Simulation summary

compound; symmetry; case; method; remark; net spin magnetic moment per cell [μB]; largest single-site spin moment (m_max) [μB]
NiO; Fm-3m; Au substituting for Ni, 12.5% Au; r²SCAN; not the ground state; 12.99; 1.701